1. amorphous InGaZnO4 of low density (5.53 g/cm³), Zn atom (bonded to 4 O at 1.91 to 2.02 Å), defect-free, quenched sample 8: HSE06 on r²SCAN geometries (remark: such values missed their lab check; a learned potential made the glass) quadrupole coupling C_Q of ⁶⁷Zn 21.7 MHz
2. α-cristobalite SiO2(101) with 4.9 Q³ silanols/nm², N atom (in C6H20HfN3O3Sn; bonded to 2 C and Hf; one of 2 alike) of the adsorbed product of the step Sn-O-H* + Hf(NMe2)4 → Sn-O-Hf(NMe2)3* + HNMe2 (earlier: SnCl4 binds at O-H and loses Cl as HCl, then H2O replaces the grafted group's Cl with OH, releasing HCl (three times)), θ = 0.61 nm⁻²: r²SCAN ΔSCF on r²SCAN+rVV10 geometries (remark: not checked against measurements; the product may have lower forms) core-level N 1s binding-energy shift (relative to N bonded to 2 C and Hf in gaseous Hf(NMe2)4) 0.32 eV, initial-state part of the N 1s shift (relative to N bonded to 2 C and Hf in gaseous Hf(NMe2)4) 0.79 eV, final-state (screening) part of the N 1s shift (relative to N bonded to 2 C and Hf in gaseous Hf(NMe2)4) -0.47 eV
3. 5-atom W cluster on the bare α-Al2O3(0001) surface, prior to any reaction with the substrate: rev-vdW-DF2 (remark: the same calculation in r2SCAN+rVV10 missed its lab check; the flat form isn't level) energy of the heaped or upright form less the flat-lying form -0.78 eV
4. Si(001)-(2×1):H surface (termination intact outside the sites involved), band of the scissor of SiH2 bonded to Cl and Sn (one mode per cell) at the reacting site after the step SiH2Cl2(g) → SiH2Cl* + Cl* (at the two atoms of one dimer (bare Si and bare Sn)), 2.4 nm² supercell: rev-vdW-DF2 (remark: not checked against measurements; the product may have lower forms) infrared intensity (per cell, field normal to the surface) 21 km/mol
5. pseudomorphic aluminum on palladium (110): rev-vdW-DF2 (remark: the same calculation in r2SCAN+rVV10 missed its lab check on wetting) energy per atom to add monolayer 1 from the unstrained bulk metal (negative if it wets) -2.13 eV, energy per atom to add monolayer 2 from the unstrained bulk metal 0.02 eV, energy per atom to add monolayer 3 from the unstrained bulk metal -0.20 eV, change in surface energy from the first monolayer, against the bulk metal -3.15 J/m², binding energy per atom of the first monolayer against free atoms (positive if bound) 5.48 eV, energy per atom to bury the first monolayer under the substrate's top layer -0.13 eV
6. gas-phase reaction AuCl(NH3) → AuCl + NH3: PBE0-D3(BJ) (remark: this method missed its lab check) bond dissociation enthalpy at 298 K 190.8 kJ/mol, reaction entropy at 298 K and 1 bar 143 J/(mol K)
7. reaction 4 Ti(CH3)Cl3(g) + 5/2 [AlH(CH3)2]2(g) → TiAl2(s) + 3 TiCl4(g) + 3 Al(CH3)3(g) + 5 CH4(g): RPBE//rev-vdW-DF2 (remark: this method missed its lab check, putting depositions too far uphill) electronic reaction energy -3.35 eV, reaction free energy with each gas at 1 bar (200 °C) -5.36 eV, reaction free energy with each gas at 1 bar (300 °C) -5.83 eV, reaction free energy with each gas at 1 bar (400 °C) -6.28 eV
8. Ir(111) with one fcc-bound O atom per four top-layer Ir atoms (2×2 periodicity), surface Ir atom (bonded to 9 Ir, and to N of the adsorbate; 1.2 Å below the adsorbate-free surface's top heavy atom) beside intact adsorbed N2O, θ = 0.98 nm⁻²: r²SCAN on r²SCAN+rVV10 geometries (remark: at best metastable, as a reacted form is lower) Bader charge of Ir (ground state) 0.15 e, Bader charge of Ir (with the core hole, counting its charge) -0.01 e
9. gas-phase dissociation Ru(cod)(CO)3 → Ru(CO)3 + cod, cod: 1,5-cyclooctadiene: B2GP-PLYP-D3(BJ)//ωB97X-D3(BJ) (remark: not checked against measurements) bond dissociation energy at 0 K 2.73 eV
10. gas-phase dissociative electron attachment e⁻ + Se(iPr) → Se⁻ + iPr: CCSD(T)//ωB97X-D3(BJ) (remark: not checked against measurements) thermochemical threshold energy at 0 K 0.57 eV
11. ligand-dissociation step Mo(cyclo[CCHCHCHCH])* ⟶ Mo* + cyclo[CCHCHCHCH]* at the Mo(321) surface: RPBE//rev-vdW-DF2 (remark: this method puts whole depositions too far uphill) reaction energy (each species adsorbed separately) -0.39 eV
12. beta-Ga2O3 (C2/m), C on O's site next to F on O's site, charge 0, spin 1/2, on the O site with 3 Ga at a mean 1.91 Å and the O site with 3 Ga at a mean 1.87 Å, about C1 symmetry, nucleus: F with 2 Ga at 1.89 to 2.14 Å, part of the defect, 2.99 Å from the atom with the most spin: HSE06 (remark: this charge is never the stable one) net spin on the atom (in its Voronoi cell) 0.005 electrons, net p spin on the atom (in its PAW sphere) 0.002 electrons
13. the reaction Ru(cymene)(tmm)(g) + 2 CH3OH(g) → Ru(s) + 7 C2H4(g) + 2 CO(g), cymene: p-cymene, tmm: trimethylenemethane: ωB97M-V with measured sublimation enthalpies (remark: this method missed its lab check) reaction enthalpy at 298 K 3.62 eV
14. reaction NiCl* → Ni* + Cl* on Al/Ni-terminated NiAl(110) precovered with 6.4 CH per nm², 0.94 nm² surface supercell: harmonic transition-state theory on rev-vdW-DF2 (remark: this method missed its lab check on clean surfaces' barriers; the surface itself rearranges; the layer rearranges into a lower form than its reference; the layer has a lower arrangement that the search missed; counts from the reactant's rearranged layer) log10 of the forward rate constant in s⁻¹ (200 °C) 9.3, log10 of the forward rate constant in s⁻¹ (300 °C) 9.9, log10 of the forward rate constant in s⁻¹ (400 °C) 10.3
15. free-standing monolayer GaTe: HSE06 (remark: such values missed their lab check) valence band maximum relative to the vacuum level -5.73 eV
16. gas-phase reaction ZrI3 → ZrI2 + I: RPBE//PBE0-D3(BJ) (remark: not checked against measurements; a ground state's spin is unsure) reaction enthalpy at 298 K 336.9 kJ/mol